Calculated properties

ordered In$_{0.5}$Ga$_{0.5}$ScO$_3$ (Cm) | MACE-MPA-0+D3(BJ) (machine-learned potential) | Voigt–Reuss–Hill shear modulus 44.67 GPa | E$_{Hill}$ 119.4 GPa | Γ-point frequency of the computational cell's topmost phonon branch 685.8 cm⁻¹ | Poisson's ratio from the Hill-averaged bulk and shear moduli 0.336 | longitudinal acoustic velocity (polycrystalline average) 6.135 km/s | transverse wave speed c$_T$ in a polycrystalline solid 3.047 km/s
ordered Mg$_{0.5}$Cd$_{0.5}$ZnSnO$_4$ (C2/m) | SevenNet-l3i5 (machine-learned potential) | Voigt–Reuss–Hill shear modulus 42.57 GPa | E$_{Hill}$ 115.6 GPa | Γ-point frequency of the computational cell's topmost phonon branch 630.5 cm⁻¹ | E$_{mix}$ (ref. MgZnSnO$_4$ and CdZnSnO$_4$, both Imma) 9.489 meV per atom
Zn$_4$SO$_3$ (P$\bar{4}$3m) | BLYP (remark: doubtful: the differences between the cells may be largely numerical noise or rounding) | Voigt–Reuss–Hill shear modulus 33.88 GPa | E$_{Hill}$ 90.19 GPa
ordered Sn$_{0.5}$Ge$_{0.5}$I$_2$ (P2/m) | rVV10 | Voigt–Reuss–Hill shear modulus 8.44 GPa | E$_{Hill}$ 21.97 GPa | E$_{mix}$ (ref. GeI$_2$ and SnI$_2$, both R$\bar{3}$m) 6.811 meV per atom | Poisson's ratio from the Hill-averaged bulk and shear moduli 0.302
CaPbS$_2$ (R$\bar{3}$m) | PET-OMAD-S (machine-learned potential) | Voigt–Reuss–Hill shear modulus 33.05 GPa | E$_{Hill}$ 82.97 GPa | elastic stiffness c11 93.36 GPa | elastic stiffness c12 29.90 GPa | elastic stiffness c13 41.74 GPa | elastic stiffness c33 96.71 GPa
ordered Sn$_{0.25}$Si$_{0.25}$Ge$_{0.5}$ (P$\bar{4}$m2) | DFT (r2SCAN) | Voigt–Reuss–Hill shear modulus 47.01 GPa | E$_{Hill}$ 114.4 GPa | E$_{mix}$ (ref. SiGe and SnGe, both F$\bar{4}$3m) 49.48 meV per atom
YTaMo$_3$W (R3m) | MACE-MPA-0 (machine-learned potential) | Voigt–Reuss–Hill shear modulus 55.90 GPa | E$_{Hill}$ 152.1 GPa | Γ-point frequency of the computational cell's topmost phonon branch 196.3 cm⁻¹ | E$_{mix}$ (ref. YTaW$_4$ and YTaMo$_4$, both F$\bar{4}$3m) 2.038 meV per atom | Poisson's ratio from the Hill-averaged bulk and shear moduli 0.360 | longitudinal acoustic velocity (polycrystalline average) 4.785 km/s
CsRbPt3S4 (Fmm2) | PET-OMat-S (machine-learned potential) | Voigt–Reuss–Hill shear modulus 6.88 GPa | E$_{Hill}$ 18.47 GPa | Γ-point frequency of the computational cell's topmost phonon branch 368.2 cm⁻¹ | E$_{mix}$ (ref. Cs$_2$Pt$_3$S$_4$ and Rb$_2$Pt$_3$S$_4$, both Fmmm) 1.524 meV per atom | Poisson's ratio from the Hill-averaged bulk and shear moduli 0.342 | longitudinal acoustic velocity (polycrystalline average) 2.148 km/s
ScInO$_3$ (R$\bar{3}$) | SevenNet-l3i5+D3(BJ) (machine-learned potential) | Voigt–Reuss–Hill shear modulus 66.59 GPa | E$_{Hill}$ 176.2 GPa | elastic stiffness c11 276.1 GPa | elastic stiffness c12 145.2 GPa | elastic stiffness c13 113.3 GPa | elastic stiffness c33 217.2 GPa
Sc$_2$PdPtSb$_2$ (P$\bar{4}$m2) | MACE-MPA-0 (machine-learned potential) | Voigt–Reuss–Hill shear modulus 43.19 GPa | E$_{Hill}$ 113.8 GPa | E$_{mix}$ (ref. ScPdSb and ScPtSb, both F$\bar{4}$3m) 2.042 meV per atom | Poisson's ratio from the Hill-averaged bulk and shear moduli 0.318 | longitudinal acoustic velocity (polycrystalline average) 4.454 km/s | transverse wave speed c$_T$ in a polycrystalline solid 2.303 km/s
TiPdSi2 (P21/m) | PET-OMat-S (machine-learned potential) | Voigt–Reuss–Hill shear modulus 41.48 GPa | E$_{Hill}$ 113.1 GPa | Poisson's ratio from the Hill-averaged bulk and shear moduli 0.363 | longitudinal acoustic velocity (polycrystalline average) 5.789 km/s | transverse wave speed c$_T$ in a polycrystalline solid 2.682 km/s | θ$_D$ from elastic constants 363.4 K
SnGeSe2 (Pmc21) | rVV10 | Voigt–Reuss–Hill shear modulus 15.44 GPa | E$_{Hill}$ 39.28 GPa | Poisson's ratio from the Hill-averaged bulk and shear moduli 0.272